Q: What does r2SCAN ΔSCF give for an O atom (neighbours Zn at 1.92 Å (which has 4 O), Zn at 1.98 Å (4 O), In at 2.12 Å (5 O), In at 2.53 Å (5 O); 2.38 Å from the defect) at an O vacancy with one H 4.1 Å away (charge -1; as H on metal; the missing O was bonded to 2 In and 2 Zn; the metals nearest to the vacant site are Zn at 1.6 Å, In at 1.8 Å, In at 2.5 Å, In at 3.1 Å and Zn at 3.3 Å) in a-In-Zn-O (cation ratio In:Zn = 1:1) (remark: not checked against measurements; a learned potential made the glass; metals trap two of the electrons, and in HSE06 such forms are almost never as stable as charge +1; without the cell's charged background, about 0.2 eV higher per unit of positive charge)?
A: The core-level O 1s binding-energy shift (relative to its element's mean in the defect-free film) is -0.53 eV.

Q: What does r2SCAN ΔSCF on HSE06 geometries give for an O atom (bonded to 2 Si at 1.62 to 1.65 Å with an angle of 109°; 5.3 Å from the defect's centre; 2.0 Å into the amorphous SiO2 from the interface) at an O vacancy (charge 0; 6.2 Å into the amorphous SiO2 from the interface) in a stack of monoclinic HfO2(001) on amorphous SiO2 (remark: atoms' shifts narrowly missed their lab check; one small model of the interface)?
A: The core-level O 1s binding-energy shift (relative to the same atom without the defect) is -0.02 eV.

Task: estimate the LAK ΔSCF on r2SCAN geometries result for an O atom (neighbours Zn at 1.87 Å (which has 3 O), Zn at 1.93 Å (4 O), Zn at 1.98 Å (4 O), Zn at 2.29 Å (4 O); 2.61 Å from the defect) at interstitial H (charge -1; as H on metal; nearest metals Zn at 1.7 Å, Zn at 1.7 Å, Ga at 2.9 Å, Zn at 3.2 Å and Zn at 3.2 Å) in a-Ga-Zn-O (cation ratio Ga:Zn = 1:5) (remark: not checked against measurements; a learned potential made the glass; usually not the lowest form at this charge; without the cell's charged background, about 0.2 eV higher per unit of positive charge).
Answer: core-level O 1s binding-energy shift (relative to its element's mean in the defect-free film) -0.34 eV

Q: What does PBEsol ΔSCF on r2SCAN geometries give for an O atom (bonded to 4 Hf at 2.09 to 2.48 Å; 2.5 Å from the defect's centre; 4.2 Å into the monoclinic HfO2(010) from the electrode's outer plane) at an O vacancy (4.4 Å into the monoclinic HfO2(010) from the electrode's outer plane) in a stack of HfO$_2$ (monoclinic, (010) orientation) between TiN(001) electrode layers (remark: atoms' shifts narrowly missed their lab check; one small model of the interface; the stack has a lower, rebuilt form)?
A: The core-level O 1s binding-energy shift (relative to the same atom without the defect) is 0.15 eV, the initial-state part of the O 1s shift (relative to the same atom without the defect) is 0.24 eV and the final-state (screening) part of the O 1s shift (relative to the same atom without the defect) is -0.09 eV.